First-principles data

Experiment gives PbO (litharge, P4/nmm) a density of 9.334 g/cm³ (300 K, X-ray cell volume). Experiment gives PbO (red, P4/nmm) a cohesive energy of 3.4214 eV per atom (0 K). Within r2SCAN+rVV10, PbO (lead(II) oxide) (#72) is found to have a density of 9.58 g/cm³, an energy above competing phases of 9 meV/atom and a cohesive energy of 4.24 eV/atom.

Within r2SCAN+U, VTiLa2O6 (#14) is found to have a density of 6.32 g/cm³ and an energy above competing phases of -33 meV/atom.

Within r2SCAN+rVV10, WSi2N4 (#194) is found to have a density of 6.75 g/cm³, an energy above competing phases of 6 meV/atom and a cohesive energy of 6.47 eV/atom.

ScIn2GaO6 (R3) was studied in r2SCAN meta-GGA, where its density equals 6.30 g/cm³, its energy above competing phases equals 51 meV/atom and its cohesive energy equals 5.23 eV/atom.

As measured, HfI4 (C2/c) has a density of 5.6 g/cm³ and a cohesive energy of 3.18 eV per atom (heats of formation). HfI4 (hafnium tetraiodide) (#15) was studied in r2SCAN+rVV10, where its density equals 5.65 g/cm³, its energy above competing phases equals -224 meV/atom and its cohesive energy equals 3.52 eV/atom.

MoTa3S8 (#6) was studied in r2SCAN+rVV10, where its density equals 6.37 g/cm³, its energy above competing phases equals 44 meV/atom, its cohesive energy equals 5.75 eV/atom and its states at Fermi level equals 0.19 per eV per atom.

Within r2SCAN meta-GGA, Co2MnNbSb2 (#122) is found to have a density of 8.22 g/cm³, an energy above competing phases of -1 meV/atom, a cohesive energy of 4.33 eV/atom and a states at Fermi level of 0.38 per eV per atom.

Measurements on VS (phase not stated) find a density of 4.89 g/cm³. VS (vanadium monosulfide) (#10) was studied in r2SCAN meta-GGA, where its density equals 3.73 g/cm³, its energy above competing phases equals 608 meV/atom, its cohesive energy equals 4.52 eV/atom and its states at Fermi level equals 0.61 per eV per atom.

Within r2SCAN meta-GGA, Mo2NiPt (Pmma) is found to have a density of 13.15 g/cm³, an energy above competing phases of 48 meV/atom, a cohesive energy of 5.52 eV/atom and a states at Fermi level of 0.80 per eV per atom.

CaSnTeO6 (P-31c) was studied in r2SCAN+rVV10, where its density equals 5.32 g/cm³, its energy above competing phases equals -16 meV/atom and its cohesive energy equals 4.82 eV/atom.

Within r2SCAN meta-GGA, CsSc2Zr2N5 (P63/mmc) is found to have a density of 5.68 g/cm³, an energy above competing phases of 26 meV/atom and a cohesive energy of 6.12 eV/atom.

Zr4C3 (C2/m) was studied in r2SCAN meta-GGA, where its density equals 6.38 g/cm³, its energy above competing phases equals 116 meV/atom, its cohesive energy equals 7.33 eV/atom and its states at Fermi level equals 0.32 per eV per atom.

WCs3AsSe3 (#62) was studied in r2SCAN meta-GGA, where its density equals 4.66 g/cm³, its energy above competing phases equals -27 meV/atom and its cohesive energy equals 3.55 eV/atom.

Within r2SCAN+rVV10, ThGeS4 (#88) is found to have a density of 5.36 g/cm³, an energy above competing phases of 93 meV/atom and a cohesive energy of 5.06 eV/atom.

Within r2SCAN meta-GGA, ordered K0.25Na0.75B4P5 (#115) is found to have a density of 2.71 g/cm³ and a cohesive energy of 4.71 eV/atom.

When In5AgS8 (spinel, Fd-3m) is measured, the density is 4.85 g/cm³ (experimental, not X-ray). spinel In5AgS8 was studied in r2SCAN meta-GGA, where its density equals 4.84 g/cm³, its energy above competing phases equals -13 meV/atom and its cohesive energy equals 3.47 eV/atom.